Computed values

At the SevenNet-l3i5 (machine-learned potential) level, OSc2Zn in R3m shows an elastic constant C44 of 63.27 GPa, a Poisson's ratio (Hill average) of 0.319, a longitudinal speed of sound in a polycrystal of 7.023 km/s, a transverse speed of sound in a polycrystal of 3.622 km/s and an elastic Debye temperature of 479.0 K.
According to MACE-MPA-0 (machine-learned potential), ordered Sr0.5Ba0.5Br in R-3m (remark: doubtful: it relaxed to a cell whose proportions differ from the given one's by over 8%) has an elastic constant C44 of 1.05 GPa, a Poisson's ratio (Hill average) of 0.385, a longitudinal speed of sound in a polycrystal of 1.996 km/s, a transverse speed of sound in a polycrystal of 0.864 km/s and an elastic Debye temperature of 78.90 K.
According to PET-OMAD-S (machine-learned potential), LiIrTe2 in P-3m1 has an elastic constant C44 of 31.15 GPa, a Poisson's ratio (Hill average) of 0.241, a longitudinal speed of sound in a polycrystal of 3.229 km/s, a transverse speed of sound in a polycrystal of 1.885 km/s and an elastic Debye temperature of 225.6 K.
According to PET-OMAD-S (machine-learned potential), In2SnSe in I-42d has an elastic constant C44 of 17.73 GPa, a Poisson's ratio (Hill average) of 0.349, a longitudinal speed of sound in a polycrystal of 3.223 km/s, a transverse speed of sound in a polycrystal of 1.554 km/s and an elastic Debye temperature of 163.1 K.
At the HSE06 level, Al3Mn2Ru in P4/mmm (remark: doubtful) shows an elastic constant C44 of 119.9 GPa, a Poisson's ratio (Hill average) of 0.198, a longitudinal speed of sound in a polycrystal of 6.437 km/s, a transverse speed of sound in a polycrystal of 3.950 km/s and an elastic Debye temperature of 532.0 K.
According to PBEsol, MoNb2Rh in Fm-3m has an elastic constant C44 of 84.81 GPa, a Drude plasma energy (mean over directions) of 5.427 eV, a resistivity times mean free path, ρλ (mean over directions) of 7.389 10⁻¹⁶ Ω m², a Poisson's ratio (Hill average) of 0.341, a longitudinal speed of sound in a polycrystal of 5.895 km/s and a transverse speed of sound in a polycrystal of 2.893 km/s.
According to PET-OMAD-S (machine-learned potential), Al5AsGaN5 in R3 has an elastic constant C44 of 74.02 GPa, a Poisson's ratio (Hill average) of 0.270, a Vickers hardness (empirical estimate) of 12.81 GPa, a longitudinal speed of sound in a polycrystal of 8.247 km/s, a transverse speed of sound in a polycrystal of 4.630 km/s and an elastic Debye temperature of 665.9 K.
According to SevenNet-0 (machine-learned potential), AlO3PSr3 in P63/mmc has an elastic constant C44 of 17.63 GPa, a Poisson's ratio (Hill average) of 0.282, a longitudinal speed of sound in a polycrystal of 4.377 km/s, a transverse speed of sound in a polycrystal of 2.413 km/s and an elastic Debye temperature of 285.6 K.